{"compound": "YHf2Ni9", "space_group": "C2/m", "system": "neutral Hf on the Ni site (site 3 of 3), 36-atom supercell, elemental reference states", "method": "PBEsol", "defect formation energy [eV]": 1.01}
{"compound": "TaPt2SSe5", "space_group": "P3m1", "system": "neutral Se monovacancy (site 5 of 5), 36-atom supercell, elemental reference states", "method": "mBEEF", "remark": "doubtful: it includes the strain energy of another functional's geometry", "defect formation energy [eV]": 1.64}
{"compound": "ZrSnS2Se2", "space_group": "Cc", "system": "neutral S monovacancy (3-fold site), 24-atom supercell, elemental reference states", "method": "r²SCAN", "defect formation energy [eV]": 1.51}
{"compound": "YInSe3", "space_group": "P3m1", "system": "neutral Se monovacancy (next to 1 In), 35-atom supercell, elemental reference states", "method": "SevenNet-0 (machine-learned potential)", "remark": "doubtful: it includes the strain energy of another functional's geometry", "defect formation energy [eV]": 1.72}
{"compound": "La2Cd2PSbO2", "space_group": "P4mm", "system": "neutral La monovacancy (site 1 of 2), 32-atom supercell, elemental reference states", "method": "N12", "remark": "doubtful", "defect formation energy [eV]": 6.15}
{"compound": "Li3VOF5", "space_group": "P1", "system": "neutral Li monovacancy (site 1 of 3), 30-atom supercell, elemental reference states", "method": "HSE06", "remark": "doubtful: it includes the strain energy of another functional's geometry", "defect formation energy [eV]": 5.29}
{"compound": "TiPtAu", "space_group": "I4mm", "system": "neutral Pt vacancy, 27-atom cell, from the pure elements", "method": "vdW-DF-cx", "remark": "doubtful: it includes the strain energy of another functional's geometry", "defect formation energy [eV]": 2.34}
{"compound": "ScZnRhO4", "space_group": "Imma", "system": "neutral Zn monovacancy, 28-atom supercell, elemental reference states", "method": "LDA", "remark": "doubtful: it includes the strain energy of another functional's geometry", "defect formation energy [eV]": 3.78}
{"compound": "MnIr7", "space_group": "I4/mmm", "system": "neutral Mn monovacancy, supercell of 32 atoms, under iridium-rich conditions", "method": "PET-OMat-S (machine-learned potential)", "defect formation energy [eV]": 1.54}
{"compound": "Ir2Ni4In2C", "space_group": "P4/mmm", "system": "neutral In-on-Ir antisite, 36-atom cell, from the pure elements", "method": "rev-vdW-DF2", "remark": "doubtful: it includes the strain energy of another functional's geometry", "defect formation energy [eV]": 1.64}
{"compound": "Mg7Au2In", "space_group": "I4/mmm", "system": "neutral In monovacancy, 50-atom supercell, elemental reference states", "method": "PBEsol", "defect formation energy [eV]": 1.51}
{"compound": "PbBPO5", "space_group": "P3121", "system": "neutral P interstitial, 24-atom cell, from the pure elements", "method": "HSE06", "remark": "doubtful: it includes the strain energy of another functional's geometry", "defect formation energy [eV]": 4.61}
{"compound": "Ti2CrTa3C6", "space_group": "C2/m", "system": "neutral Ta monovacancy (site 1 of 2), 24-atom supercell, elemental reference states", "method": "HSE06", "remark": "doubtful: it includes the strain energy of another functional's geometry", "defect formation energy [eV]": 7.25}
{"compound": "Hf2TaS2Se4", "space_group": "P3m1", "system": "neutral Ta-on-Hf antisite (next to 3 S and 3 Se), 36-atom cell, from the pure elements", "method": "vdW-DF3-opt2", "remark": "doubtful: it includes the strain energy of another functional's geometry", "defect formation energy [eV]": 1.87}
{"compound": "K2NbRuO6", "space_group": "Fm-3m", "system": "neutral H interstitial, 40-atom supercell, elemental reference states", "method": "PBEsol", "remark": "doubtful", "defect formation energy [eV]": -0.39}
{"compound": "Zn8SSe4Te3", "space_group": "Pm", "system": "neutral Te monovacancy (site 2 of 3), 32-atom supercell, elemental reference states", "method": "HSE06", "remark": "doubtful: it includes the strain energy of another functional's geometry", "defect formation energy [eV]": 3.04}